Simulation summary

DFT-LDA predicts that Zn_Ru (site 2 of 2) in 9R-barium ruthenate [R-3m] (substituted fraction x = 1/6) has an electronic DOS in a window of about ±0.4 eV centered on the Fermi energy of 0.608 states/eV per atom.
GGA-PBEsol gives IrCo₁₄Pt [P4/mmm] an electronic DOS in a window of about ±0.4 eV centered on the Fermi energy of 1.240 states/eV per atom, a near-E_F spin polarization of -44.45 % and a largest atomic spin magnetic moment of 1.727 Bohr magnetons.